Calculations on Rb2K2Sr3CaAs4 in Fmm2 with r²SCAN yield a reciprocal of the direction-averaged inverse hole effective mass of 0.953 m0.
With MACE-MPA-0 (machine-learned potential), we obtain for intermetallic CoRh3Sn8 in P422 an E_f of -0.33 eV/atom.
With PET-OMAD-S (machine-learned potential), we obtain for intermetallic LaAuGa2 in R-3m (remark: without LO-TO splitting) a highest optical phonon frequency at Γ of 177 cm-1.
With PBEsol, we obtain for Sb2Ga2PAs3 in Pmm2 a D(E) averaged from about 0.2 eV below to about 0.2 eV above EF of 0.486 states/eV per atom.
With optB88-vdW, we obtain for the actinium lutetium oxide AcLuO3 in Cm (remark: doubtful: it includes the strain energy of another functional's geometry) an energy of mixing ΔE_mix (reference states: Ac2O3 and Lu2O3, both in space group P-3m1) of 86.09 meV per atom.
Calculations on the strontium copper silver arsenide Sr3CuAg2As3 in R32 (biaxial ε∥ = -3%, (10-10) plane) with r²SCAN yield a V/N of 23.3 Å³/atom.
With GAM, we obtain for GaInCuLiTe4 in I-4 a V/N of 32.9 Å³/atom.
Calculations on 2H delafossite AlCuO2 (pressurized to 8 GPa) with DD-RSH-CAM yield a calculated minimum direct band gap of 4.999 eV.
With mBEEF, we obtain for Ag2PS4 in I-42m (remark: doubtful: it includes the strain energy of another functional's geometry) an E_f of -0.20 eV/atom.
Calculations on PbAg2GeS2Se2 in C2 with PBEsol0 yield a calculated minimum direct band gap of 2.369 eV.
With MS-PBEl, we obtain for ScHfAg in P21/m a D(E) averaged from about 0.4 eV below to about 0.4 eV above EF of 0.832 states/eV per atom.
With r²SCAN, we obtain for intermetallic LaIn in Cmcm a V/N of 33.3 Å³/atom.
Calculations on the potassium indium telluride KInTe2 in I4/mcm with r²SCAN (remark: without LO-TO splitting) yield a highest optical phonon frequency at Γ of 187 cm-1.
Calculations on the yttrium scandium selenide YScSe2 in Cm with r²SCAN yield a V/N of 22.3 Å³/atom.
With PBEsol, we obtain for SrBaAsSbO6 in Cm (remark: doubtful) a me* of 0.30 m0.
Calculations on intermetallic Ti2Ta3 in R-3m with TPSS yield a D(E) averaged from about 0.2 eV below to about 0.2 eV above EF of 1.717 states/eV per atom.
Calculations on SnGeSi4 in Imm2 (at 2 GPa) with PBEsol yield a V/N of 22.0 Å³/atom.
With SevenNet-l3i5 (machine-learned potential), we obtain for intermetallic Sc2TiPt3 in Immm a V/N of 18.1 Å³/atom.
Calculations on the calcium palladium aluminum silicide CaPdAlSi2 in I-4m2 ((100) in-plane biaxial strain of +3.6%, no out-of-plane cell relaxation) with SevenNet-l3i5 (machine-learned potential) yield a min. optical phonon freq. at Γ (imag. as negative) of -54.76 cm-1.
Calculations on TeSe2 in C2/m (uniaxially strained by -1% along [001]) with rVV10 yield a min. optical phonon freq. at Γ (imag. as negative) of -74.57 cm-1.
With PBEsol, we obtain for VAg2PO6 in C2/m (biaxial ε∥ = -2%, (010) plane) a min. optical phonon freq. at Γ (imag. as negative) of 13.15 cm-1, a direction-averaged optical dielectric constant of 5.576 and an isotropically averaged refractive index n(λ → ∞) of 2.361.
With LDA, we obtain for CaAlF6 in Fm-3m an E_f of -3.40 eV/atom.
Calculations on the potassium bismuth sulfide KBiS2 in R3m with r²SCAN yield a density of 4.716 g/cc, a nearest-neighbor distance averaged over all atoms of 2.936 Å, an a-axis lattice constant of 4.102 Å, a c-axis length of 22.64 Å and an average K-site bond length (6 nearest neighbors) of 3.221 Å.
With r2SCAN+SOC, we obtain for GeSi7C2 in R3m (at 4 GPa) a V/N of 15.8 Å³/atom.
Calculations on NaSbS2 in Pm with PET-OMat-S (machine-learned potential) yield a min. optical phonon freq. at Γ (imag. as negative) of 83.10 cm-1.
Calculations on TaIrCoAl in R3m (-1% biaxial strain in the (110) plane) with PBEsol yield a net spin moment of 0.00 μ_B/atom.
Calculations on the titanium palladium germanide TiPdGe in F-43m with r²SCAN yield an a-axis lattice constant of 5.921 Å, a density of 7.260 g/cc, a nearest-neighbor distance averaged over all atoms of 2.564 Å, a min. Pd–1NN distance of 2.564 Å and a longest Pd–neighbour distance in the first coordination sphere of 2.564 Å.
Calculations on CdPb4Te2Se3 in Cm with PBEsol (remark: doubtful: the gap is so narrow that the bands may be inverted) yield a me* of 0.20 m0.
With HSE06, we obtain for Tl2LiYI6 in Fm-3m an E_f of -1.23 eV/atom.
With r²SCAN, we obtain for the barium magnesium fluoride BaMgF4 in Cmcm a min. optical phonon freq. at Γ (imag. as negative) of -72.39 cm-1, a direction-averaged optical dielectric constant of 2.260 and an isotropically averaged refractive index n(λ → ∞) of 1.503. In experiments on BaMgF4 (Cmc21), the refractive index is 1.4674 (single crystal, greatest principal value).
With r²SCAN, we obtain for RbCsH2Cl4 in I422 an ε(0) of 8.1.
Calculations on YTiN in P4/nmm with LDA (remark: doubtful: it includes the strain energy of another functional's geometry) yield an E_f of -1.34 eV/atom.